Calculated properties

DFT (r2SCAN) gives a (010)-oriented GeNbPt surface (Pnma) (3.9-Å-thick slab) a density of states within about 0.2 eV of the Fermi level of 0.543 states/eV per atom.
AM05 gives Te substituting for P in Y6SbP2S3 (C2/m) (12.5% Te) a density of states within about 0.4 eV of the Fermi level of 0.340 states/eV per atom.
HSEsol predicts that a (010)-oriented MgSnSr surface (Pnma) (7.3-Å-thick slab) has an electron affinity of 3.47 eV.
DFT (r2SCAN) gives BaOSb₂Sr₃ (I4mm) a hole mass (harmonic mean over directions) of 0.298 m_e, a shear modulus (Hill average) of 26.71 GPa, a Young's modulus (Hill average) of 65.46 GPa, an elastic constant C11 of 84.34 GPa, an elastic constant C12 of 24.15 GPa and an elastic constant C13 of 21.89 GPa.
DFT (r2SCAN) predicts that a (001)-oriented Ir₆Ti₅V surface (Immm) (12.1-Å-thick slab) has a mean distance to the nearest neighbour of 2.607 Å, a distance between the film's outermost nuclei of 10.72 Å and a shortest distance between two atoms of 2.504 Å.
hybrid DFT (HSE06) gives Va_{Ni}⁰ in CInNiRh₂ (P4/mmm) (pure-element reservoirs, 30-atom supercell) (remark: doubtful: it includes the strain energy of another functional's geometry) a defect formation energy of 0.66 eV.
hybrid DFT (HSE06) gives Te substituting for P (4-fold site) in MgP4 (P-1) (1 in 24) a substitution energy of 1.38 eV.
DFT-PBEsol gives In_{Ge} in wurtzite-derived magnesium germanium nitride (site fraction 1/8) a net spin moment of the cell of 0.916 μB and a largest spin moment on one atom of 0.133 μB.
DFT (r2SCAN) gives Ge substituting for Te in chalcopyrite CuGaTe2 (I-42d) (1 in 16) a lattice constant a of 5.994 Å, a lattice constant c of 12.01 Å, a mean distance from the doped site to its 4 nearest neighbours of 2.431 Å and a change in volume per atom of -1.355 %.
DFT (r2SCAN) predicts that Zn_{Li} in FrLiO₄W (I4̄) (site fraction 1/4) has a lattice constant a of 6.010 Å, a lattice constant c of 8.482 Å, a mean distance from the doped site to its 4 nearest neighbours of 1.946 Å and a change in volume per atom of 2.229 %.
hybrid DFT (HSE06) predicts that Au substituting for Zn in Mg2Cu3Zn (P63/mmc) (1 in 6) has a substitution energy of -0.18 eV.
rev-vdW-DF2 gives Cl_{Te} (site 5 of 6) in HfMo₃Se₂Te₆ (P3m1) (site fraction 1/24) (remark: doubtful: it includes the strain energy of another functional's geometry) a substitution energy of -0.34 eV.